First-principles data

r2SCAN+D3(BJ) run on Ca3SnF2 [Cmcm] finished: calculated lowest direct bandgap = 1.298 eV